DFT results

Calculations on Hf4N3 in C2/m with DFT-PBEsol yield a min. optical phonon freq. at Γ (imag. as negative) of 122.4 cm^-1. Calculations on CaCd2O3 in Cmmm, #65 with DFT (r2SCAN) (remark: doubtful: the gap is so narrow that the bands may be crossed or inverted) yield a calculated bandgap energy of 0.1 eV. With DFT-PBEsol, we obtain for cadmium sulfate (CdSO4) in C2/c, #15 a ⟨dNN⟩ (Cd site, 4-fold coordination) of 2.235 Å. With DFT (r2SCAN), we obtain for PbBi3Fe3TiO12 in R3, #146 (remark: doubtful) a directional harmonic mean hole mass ⟨1/mh*⟩⁻¹ of 1.413 mₑ. With DFT (LDA), we obtain for GePb11 in P31m a calculated bandgap energy of 0.0 eV. With DFT-PBEsol, we obtain for Mn3Sn in Fm-3m, #225 (-4.5% uniaxial strain parallel to [001]) (remark: not the ground state; doubtful) a net spin moment of 0.3 μ_B/atom. Calculations on Nb8Ru in I4/mmm, #139 with GFN1-xTB (tight binding) yield a volume of 18 Å3/atom. Calculations on Pd4Ag5 in Immm, #71 with DFT-PBEsol yield a bulk elastic modulus of 153 GPa.